First-principles data

Compound; Space group; System; Theory; Remark; Result
Hf₄FeNi; P4/mmm; -; r2SCAN; without LO-TO splitting; maximum zone-center phonon frequency (no LO-TO splitting) 187 cm⁻¹
Ta₂Ge; I4/mcm; in the unit cell of Hf₂Ge; r2SCAN+SOC; -; density of states within about 0.2 eV of the Fermi energy 0.513 states/eV per atom
HfSi₂C₃; P3m1; -; PBEsol; doubtful; hole effective mass (harmonic mean over directions) 2.052 m_e
LaZr₃Al₈; P3m1; -; PET-OMat-S (machine-learned potential); -; "elastic stiffness constant C44 69.78 GPa; polycrystalline Poisson's ratio ν (Hill average) 0.206; polycrystalline longitudinal sound velocity 6.294 km s⁻¹; transverse acoustic velocity vT in polycrystalline form 3.829 km s⁻¹; ΘD (elastic) 471.6 K"